DFT results

thulium zirconium oxide Tm10Zr4O23 (Amm2) / r2SCAN0 (remark: 4f moments left out) / net magnetic moment μ 0.0 μB per atom
magnesium silver phosphide MgAgP (F-43m) / HSEsol / computed bandgap 0.7 eV
SiNF7 (R3m) / r2SCAN+rVV10 / computed bandgap 7.4 eV
SrCuPt2O6 (Cmmm) / r2SCAN+U / rigidity modulus 55 GPa / Young's modulus 150 GPa
VWN2 (Pbcm) / r²SCAN / bulk elastic modulus 291 GPa
AgBiTe2 (R3m) / r²SCAN / enthalpy of formation -0.2 eV per atom
Cu3Co4AuO8 (P-6m2) / r2SCAN+U / net magnetic moment μ 0.0 μB per atom
zirconium tin oxide ZrSn2O6 (P-31m) / r²SCAN / bulk elastic modulus 202 GPa
CuAlSeS (I212121) / a fit to the RPA's screening (on r2SCAN's bands) / screening wave vector 1.25 Å⁻¹
SrC6F (P-6m2) / phonons alone in r2SCAN, at 300 K / electron mean free path λ at 300 K (r2SCAN) 23.2 nm
MoRe2Os (Pmm2) / time-dependent r2SCAN / main EELS peak energy (TDDFT) 28.1 eV
gadolinium scandium oxide GdScO3 (Pnma) / r2SCAN with the gap of HSE06, with independent particles / film k at 193 nm 0.17 / n (film, λ = 193 nm) 2.79
MgCd2PI3 (Pm), (10-2) surface / r2SCAN+rVV10 / E_surf 0.3 J m⁻²
beryllium tungsten nitride Be3WN4 (P-43m), carriers: holes / HSE06 with spin-orbit coupling where it matters, averaged at 300 K / ⟨mh*⟩ (HSE06) 0.92 m_e
K2Ba3Ta2W2O15 (P-3m1), temperature: 300 / Boltzmann equation in PET-MAD, on a structure that the potential relaxed and DFT didn't / mean LTC at 300 K (phonon Boltzmann equation, machine-learned force field) 2.35 W m-1 K-1 / MLIP-BTE lattice thermal conductivity κL in the best-conducting direction at 300 K 3.10 W m-1 K-1 / Boltzmann-transport lattice thermal conductivity κl along the poorest-conducting direction at 300 K from a machine-learned force field 0.84 W m-1 K-1 / max-to-min anisotropy ratio of the phonon thermal conductivity at 300 K from BTE calculations with a machine-learned force field 3.69 / Tr(κL)/3 of the isotope-pure crystal at 300 K from the phonon Boltzmann equation with an ML interatomic potential 2.39 W m-1 K-1 / MLIP-predicted mean relative line width of the phonon modes at 300 K from the Peierls-Boltzmann equation 2.49 %
2H-Ge0.5Si0.5 / HSE06 / enthalpy of formation 0.0 eV per atom
PdGeS (P213), temperature: 300 / r2SCAN+rVV10 / r2SCAN-BTE phonon thermal conductivity at 300 K, maximised over all directions 19.95 W m-1 K-1 / average lattice thermal conductivity κL at 300 K without isotope scattering (Boltzmann transport equation, r2SCAN) 21.14 W m-1 K-1 / τ_4ph⁻¹/τ_tot⁻¹ for heat-carrying modes (r2SCAN-BTE, T = 300 K) 3.0 % / r2SCAN BTE mean free path Λ50 at 50% thermal conductivity accumulation at 300 K 122.0 nm / r2SCAN-BTE κl ∥ a at 300 K 19.95 W m-1 K-1 / lattice thermal cond. κ_latt ∥ b (T = 300 K, r2SCAN, Boltzmann eq.) 19.95 W m-1 K-1
silver copper tungsten telluride AgCuWTe4 (I222), temperature: 300 / r2SCAN+rVV10 / c-axis phonon thermal conductivity κph at T = 300 K (Boltzmann transport equation, r²SCAN meta-GGA) 0.86 W m-1 K-1
zinc tungsten molybdenum oxide Zn2WMo2O8 (Cmc21) / r2SCAN with the gap of HSE06, with independent particles / film k at 633 nm 0.00 / n (film, λ = 633 nm) 2.65
Ag2CdGeTe2Se2 (C2) / HSE06 with spin-orbit coupling where it matters, at 300 K / HSE06 electron DOS mass 0.10 m_e
Ra2LuPaO6 (Fm-3m) / PBE0 / computed bandgap 6.2 eV
BePO2N (Cc) / GW (G0W0@r2SCAN) / computed bandgap 9.2 eV
Na3AlNb2O6 (R-3m), (0001) surface / r²SCAN / VBM depth below vacuum 2.8 eV
YMnTe4 (P4/nmm) / r2SCAN+rVV10 / average volume per atom 31 A^3/atom